Simulation summary

In the lab, unstrained Ti2AlC (MAX phase, P63/mmc) shows a band gap of 0 eV (a metal, no gap). We ran PBEsol+DMFT on Ti2AlC (titanium aluminum carbide) [R-3m] (-1% (11-20) biaxial strain) and found that its computed band gap E_g is 0.00 eV.
When Ge2AlTaO6 [R-3m] is calculated with HSE06 (remark: without LO-TO splitting), the maximum zone-center phonon frequency (no LO-TO splitting) is 862 1/cm.
We ran PBEsol on PtAl4Ge (platinum aluminum germanide) [P4/mmm] and found that its mean density of states in a window of roughly ±0.2 eV centred on E_F is 0.236 states/eV per atom, its free-carrier plasma energy averaged over all directions is 4.459 eV, its unscreened plasma energy in the basal plane is 4.574 eV, its ω_p ∥ c is 4.221 eV, its directionally averaged resistivity–mean free path product is 20.91 10⁻¹⁶ Ω m² and its (ρλ)_ab is 19.93 10⁻¹⁶ Ω m².
When the Ta-W-Ru-Rh compound TaWRu4Rh2 [P4/mmm] is calculated with r²SCAN, the phonon-induced electrical resistivity parallel to the basal plane at 300 K is 13.69 μΩ cm, the c-axis electron-phonon resistivity at 300 K is 12.85 μΩ cm, the electron-phonon coupling constant λ is 0.484 and the electron mean free path at 300 K is 7.639 nm.
When ordered Mg0.5HgZn0.5BeS3 [Cm] is calculated with HSE06, the computed band gap E_g is 2.46 eV.
We ran optB86b-vdW on CdAt2 [P42/nmc] and found that its heat of formation is -0.59 eV per atom.
When CsKH2S2 [Pm] (-1% biaxial strain in the (100) plane) is calculated with evGW@r2SCAN, the computed band gap E_g is 6.41 eV.
When silver thioaluminate (AgAlS2) [P63/mmc] is calculated with r2SCAN+D4 (remark: without LO-TO splitting), the maximum zone-center phonon frequency (no LO-TO splitting) is 501 1/cm.
When TaIn2AsO8 [Cmmm] is calculated with SevenNet-l3i5 (machine-learned potential) (remark: without LO-TO splitting), the maximum zone-center phonon frequency (no LO-TO splitting) is 782 1/cm.
When the Cu-Al compound Cu2Al3 [I4/mmm] is calculated with HSE06, the lowest zone-centre optic mode frequency (negative when imaginary) is 67.13 1/cm.
When InGeO3 [P-31m] is calculated with MACE-MPA-0 (machine-learned potential), the elastic stiffness coefficient c44 is 39.93 GPa, the Voigt-Reuss-Hill Poisson ratio ν_VRH is 0.298, the longitudinal wave velocity of the polycrystalline aggregate is 5.579 km s⁻¹, the transverse sound velocity v_t of the polycrystalline aggregate is 2.990 km s⁻¹ and the Debye temperature from elastic constants is 401.6 K.
We ran LDA on the La-Ag-Al compound LaAg2Al3 [P6/mmm] and found that its mean density of states in a window of roughly ±0.2 eV centred on E_F is 0.293 states/eV per atom.
We ran PET-OMat-S (machine-learned potential) on Ga6AlAs7 (gallium aluminum arsenide) [I-4m2] and found that its heat of formation is -0.35 eV per atom.
We ran SevenNet-l3i5 (machine-learned potential) on Ru3WO8 (ruthenium tungsten oxide) [Immm] and found that its polycrystalline shear modulus in the Voigt-Reuss-Hill approximation is 62.63 GPa, its Hill Young's modulus E_H is 173.7 GPa, its Voigt-Reuss-Hill Poisson ratio ν_VRH is 0.386, its longitudinal wave velocity of the polycrystalline aggregate is 6.671 km s⁻¹, its transverse sound velocity v_t of the polycrystalline aggregate is 2.871 km s⁻¹ and its Debye temperature from elastic constants is 431.6 K.
When NbZrN (niobium zirconium nitride) [P4/nmm] (using the NbMoN cell parameters) is calculated with PBEsol, the computed band gap E_g is 0.00 eV.
When Al6GaAs5Sb2 [R3m] is calculated with r²SCAN, the heat of formation is -0.47 eV per atom.